Formula	System	Functional	Remark	Initial-state adsorption energy ΔE_ads (negative if energetically favourable) [eV]	ΔE_rxn (separated reactants → separated products) [eV]	Energy of the separated products relative to the separated reactants for the best site identified [eV]	net energy change for adsorption plus surface reaction, starting from separated reactants and excluding product desorption [eV]	Energy cost of releasing the product molecule from the surface into the gas phase [eV]
hydroxylated α-cristobalite SiO2(101) (single silanols, 4.9 OH/nm²)	reaction O-SiH2I* + N2O → O-SiHI(OH)* + N2 (oxidant's insertion; following O-H* + SiH2I2 → O-SiH2I* + HI; the grafted Si is bonded to one O of the surface), periodic cell with a 1.63 nm² cross section	rev-vdW-DF2//r²SCAN+rVV10	not checked against measurements	-0.27	-3.84	-3.95	-3.96	0.12